When ordered Ba₀.₅Sr₀.₅HfO₃ (Cmmm) is calculated with DFT-PBEsol (remark: doubtful: it includes the strain energy of another functional's geometry), the formation energy from the elements is -3.47 eV atom⁻¹.
We ran DFT-PBE on BaTi3O6 (P4/mmm) and found that its formation energy from the elements is -2.66 eV atom⁻¹.
When ZrVO4 (P-3m1) is calculated with PBE+D3(BJ), the formation energy from the elements is -2.57 eV atom⁻¹.
We ran DFT-PBE on Pb<sub>7</sub>S<sub>6</sub>Se (R3m, No. 160) and found that its formation energy from the elements is -0.39 eV atom⁻¹.
When Sc<sub>2</sub>AuGaGe<sub>2</sub> (Pmm2, No. 25) is calculated with DFT-PBEsol, the formation energy from the elements is -0.61 eV atom⁻¹.
When NbCo<sub>2</sub> (Fd-3m, No. 227) is calculated with DFT-PBEsol, the formation energy from the elements is -0.20 eV atom⁻¹. Measurements on it find a formation enthalpy of -13.7 kcal/mol (298 K).
When Sc<sub>3</sub>GaN<sub>4</sub> (C2/c, No. 15) is calculated with DFT-r2SCAN, the formation energy from the elements is -1.65 eV atom⁻¹.
When PdNiSn<sub>2</sub> (P2<sub>1</sub>/m, No. 11) is calculated with DFT-r2SCAN (remark: doubtful: it includes the strain energy of another functional's geometry), the formation energy from the elements is -0.32 eV atom⁻¹.